Calculated properties

According to HSE06 on r2SCAN geometries, an O atom (neighbours Ga at 1.81 Å (which has 3 O), In at 2.12 Å (6 O), Ga at 2.12 Å (5 O); 5.46 Å from the defect) at an O vacancy holding one H (charge 0; as H on metal; the missing O was bonded to 1 In and 3 Zn; nearest metals Zn at 1.9 Å, Zn at 2.2 Å, In at 2.2 Å, Zn at 2.4 Å and Zn at 3.2 Å) in amorphous In-Ga-Zn oxide (In:Ga:Zn = 2:1:3) (remark: not checked against measurements; a learned potential made the glass; it may ionize in a larger cell; this form is never the stable one in HSE06) has a ¹⁷O isotropic hyperfine coupling constant of -41.0 MHz, a principal value of A(¹⁷O) with the smallest magnitude of -27.8 MHz, an oxygen-17 principal hyperfine parameter A of intermediate magnitude of -28.8 MHz and a principal ¹⁷O HFCC (largest in magnitude) of -66.4 MHz. According to transition-state theory on optB88-vdW//r2SCAN+rVV10, the reaction C2H2N3* + H* → triazole at a full inhibitor layer of 1,2,4-triazole (bound by triazole + NH2* → C2H2N3* + NH3; 3.4 per nm²) on amorphous Si3N4 with surface densities of 4.3 NH2 and 4.3 NH per nm² (1.16 nm² cell) (remark: r2SCAN+rVV10 missed its lab check on layers' densities and losses; its edge-sharing tetrahedra may be unusually reactive; one patch of a glass that a learned potential made; the slab has a lower form) has a kB T² d ln k_des/dT for the gaseous product at 250 °C of 1.88 eV and a log10[k_des(product) (s⁻¹)] at 250 °C of -0.1.